Calculations on the Ge0.5Si0.5/Ge0.125Si0.875 interface, pseudomorphic on Ge0.5Si0.5(001) with HSE06 with spin–orbit coupling yield a ΔEc (Ge0.125Si0.875 relative to Ge0.5Si0.5) of -0.341 eV, a ΔEv (Ge0.5Si0.5 relative to Ge0.125Si0.875) of 0.205 eV, a computed Eg(Si0.5Ge0.5) of 0.968 eV and a computed Eg(Si0.875Ge0.125) of 0.833 eV. With HSE06 with spin–orbit coupling, we obtain for the Ga0.3125In0.6875Sb/InSb interface, pseudomorphic on InP0.125Sb0.875(001) (remark: a layer has next to no gap) a ΔEc (InSb relative to Ga0.3125In0.6875Sb) of 0.094 eV, a ΔEv (Ga0.3125In0.6875Sb relative to InSb) of -0.010 eV, a computed Eg(In0.6875Ga0.3125Sb) of 0.015 eV and a computed Eg(InSb) of 0.100 eV.